Calculated properties

Within r2SCAN, neutral interstitial C in hexagonal Ta5BGe3 [No. 193] (36-atom supercell) is found to have a maximum displacement of a host atom from its unrelaxed position of 0.373 Å.
Neutral interstitial O in monoclinic In4Ga3BP8 [No. 3] (32-atom supercell) was studied in r2SCAN, where its maximum displacement of a host atom from its unrelaxed position equals 0.621 Å.
Neutral interstitial Hf in orthorhombic Hf3Pd4Bi2Sb2 [No. 42] (33-atom supercell) was studied in r2SCAN, where its maximum displacement of a host atom from its unrelaxed position equals 0.170 Å.
Neutral interstitial Cl in trigonal La2PbCl2 [No. 164] (30-atom supercell) was studied in r2SCAN+D3(BJ) (remark: doubtful: the result may have an error that comes from the set-up or the analysis), where its maximum displacement of a host atom from its unrelaxed position equals 2.639 Å.
Neutral interstitial Rb in cubic Rb2NaInF6 [No. 225] (30-atom supercell) was studied in r2SCAN, where its maximum displacement of a host atom from its unrelaxed position equals 0.781 Å.
Within r2SCAN, neutral interstitial H in tetragonal ordered LaPt2Ga0.5Al1.5 [No. 115] (40-atom supercell) is found to have a maximum displacement of a host atom from its unrelaxed position of 0.059 Å.
Neutral interstitial Bi in trigonal Sc6PtBi2 [No. 157] (27-atom supercell) was studied in r2SCAN, where its maximum displacement of a host atom from its unrelaxed position equals 1.397 Å.
Neutral interstitial Li in rhombohedral InGa2Al4N7 [No. 160] (42-atom supercell) was studied in r2SCAN, where its maximum displacement of a host atom from its unrelaxed position equals 0.143 Å.
Within r2SCAN, neutral interstitial F in rhombohedral RuAgBi2O6 [No. 146] (30-atom supercell) is found to have a maximum displacement of a host atom from its unrelaxed position of 1.141 Å.
Neutral Pt on the Nb site (site 2 of 6) in orthorhombic Nb14PtSn [No. 65] (32-atom supercell) was studied in r2SCAN, where its maximum displacement of a host atom from its unrelaxed position equals 0.046 Å.
Within PBEsol, neutral interstitial N in rhombohedral Ca3Cu4 [No. 148] (28-atom supercell) is found to have a maximum displacement of a host atom from its unrelaxed position of 0.535 Å.
Neutral interstitial N in hexagonal HfZr2N3 [No. 187] (48-atom supercell) was studied in r2SCAN, where its maximum displacement of a host atom from its unrelaxed position equals 0.668 Å.
Within r2SCAN, a neutral H interstitial in LaAgOSe [P4/nmm] (32-atom cell) is found to have a maximum displacement of a host atom from its unrelaxed position of 0.372 Å.
A neutral H interstitial in CaB2H8 [P42/m] (44-atom cell) was studied in PBEsol, where its maximum displacement of a host atom from its unrelaxed position equals 1.570 Å.
A neutral Ti vacancy (14-fold site) in Ti3GeN [Cmcm] (30-atom cell) was studied in r2SCAN, where its maximum displacement of a host atom from its unrelaxed position equals 0.124 Å.
Within PBEsol, a neutral Po vacancy (1-fold site) in PoS [P1] (24-atom cell) is found to have a maximum displacement of a host atom from its unrelaxed position of 0.383 Å.
Within r2SCAN, neutral interstitial Sc in hexagonal Sc2ZrS3 [No. 194] (36-atom supercell) is found to have a maximum displacement of a host atom from its unrelaxed position of 1.133 Å.
Within r2SCAN, neutral interstitial O in hexagonal Ir2B3 [No. 194] (70-atom supercell) (remark: doubtful: the cell, or its vacuum, may be too small for this result) is found to have a maximum displacement of a host atom from its unrelaxed position of 0.739 Å.
Neutral interstitial N in tetragonal Zr2MnPt9 [No. 123] (24-atom supercell) was studied in r2SCAN, where its maximum displacement of a host atom from its unrelaxed position equals 0.139 Å.
Within HSE06, a neutral missing O atom (site 1 of 5) in monoclinic Lu2GeSiO7 [No. 8] (33-atom supercell) is found to have a maximum displacement of a host atom from its unrelaxed position of 0.789 Å.
A neutral Cu interstitial in Mn2FeWO6 [R3] (40-atom cell) was studied in r2SCAN, where its maximum displacement of a host atom from its unrelaxed position equals 0.457 Å.
Neutral interstitial Cu in monoclinic SrZn2F6 [No. 12] (36-atom supercell) was studied in r2SCAN, where its maximum displacement of a host atom from its unrelaxed position equals 0.651 Å.
Neutral interstitial N in CsCl-type CaPd [No. 221] (32-atom supercell) was studied in r2SCAN, where its maximum displacement of a host atom from its unrelaxed position equals 0.367 Å.
Within PBEsol, a neutral missing O atom (site 1 of 5) in monoclinic silver bismuth tungstate [No. 12] (24-atom supercell) is found to have a maximum displacement of a host atom from its unrelaxed position of 1.354 Å.
A neutral missing Se atom (site 5 of 9) in triclinic Ta2Sn3SSe9 [No. 1] (30-atom supercell) was studied in r2SCAN+D3(BJ), where its maximum displacement of a host atom from its unrelaxed position equals 0.696 Å.
Within r2SCAN, a neutral missing Si atom (site 6 of 12) in triclinic GeSi12C3 [No. 1] (32-atom supercell) is found to have a maximum displacement of a host atom from its unrelaxed position of 1.312 Å.
Neutral interstitial B in orthorhombic UFe2B6 [No. 71] (27-atom supercell) was studied in PBEsol, where its maximum displacement of a host atom from its unrelaxed position equals 0.509 Å.
Neutral interstitial As in orthorhombic InGa2Al3As6 [No. 25] (24-atom supercell) was studied in r2SCAN, where its maximum displacement of a host atom from its unrelaxed position equals 1.102 Å.
Neutral interstitial Pd in rhombohedral palladium monotelluride [No. 160] (30-atom supercell) was studied in r2SCAN, where its maximum displacement of a host atom from its unrelaxed position equals 0.543 Å.
A neutral N vacancy (site 1 of 3) in InAl2N3 [Cc] (36-atom cell) was studied in r2SCAN, where its maximum displacement of a host atom from its unrelaxed position equals 0.277 Å.
A neutral B vacancy (site 3 of 6) in B3N2As [P3m1] (48-atom cell) was studied in r2SCAN, where its maximum displacement of a host atom from its unrelaxed position equals 0.141 Å.
Within r2SCAN, neutral interstitial O in tetragonal La2Ir4CuSi3 [No. 115] (30-atom supercell) is found to have a maximum displacement of a host atom from its unrelaxed position of 0.643 Å.